NbTa3HfC5 (I4mm) (+0.75% biaxial strain parallel to (100)) was studied in SevenNet-l3i5 (machine-learned potential), where its E_strained − E_unstrained equals 2.153 meV per atom and its average of the two in-plane principal stresses (tension taken as positive) equals 3.954 GPa.
HfZrO4 (P-4m2) (-3% biaxial strain in the (001) plane) was studied in PBE, where its volume per atom equals 10.9 Å³/atom.